First-principles data

| Formula | Symmetry | System | Method | Net magnetic moment [μB per atom] | measured |
|---|---|---|---|---|---|
| rhombohedral BiFeO3 | R3c | at 6 GPa | GGA-PBE | 0.0 | BiFeO3 (perovskite): saturation moment per atom = 0.01 μB (in a saturating field, 5 K, weak ferromagnetism of canted antiferromagnet, epitaxial film, SQUID magnetometry) |
| triclinic YNiFeO<sub>4</sub> | No. 2 | - | PBE+U | 0.0 | - |
| Li14Co2O9 | P-3 | - | PBE+U | 0.2 | - |
| orthorhombic SrFe<sub>2</sub>Ge<sub>2</sub>O<sub>7</sub> | No. 63 | - | r²SCAN | 0.0 | - |